Calculated properties

Sc4Ru7Ge6 (Im-3m); r²SCAN; energy of formation: -0.65 eV per atom